Simulation summary

We ran r2SCAN meta-GGA on Fe₄CoPtSi₂ in P4̄m2, No. 115 and found that its Co spin moment magnitude (with SOC) is 1.41 Bohr magnetons, its Pt spin moment magnitude (with SOC) is 0.22 Bohr magnetons and its net spin moment with SOC is 11.00 μB per formula unit.
We ran r2SCAN meta-GGA on Co5Ni6Pt in Cmmm and found that its Co spin moment magnitude (with SOC) is 2.02 Bohr magnetons, its Ni spin moment magnitude (with SOC) is 0.80 Bohr magnetons, its Pt spin moment magnitude (with SOC) is 0.35 Bohr magnetons and its net spin moment with SOC is 14.16 μB per formula unit.
We ran r2SCAN meta-GGA on FeRh₃Ir₆ in P2₁/m, No. 11 and found that its Fe spin moment magnitude (with SOC) is 3.08 Bohr magnetons.
We ran r2SCAN meta-GGA on Ti₁₂Al₃Sb in Pmmm, No. 47 and found that its Ti spin moment magnitude (with SOC) is 0.76 Bohr magnetons and its net spin moment with SOC is 13.53 μB per formula unit.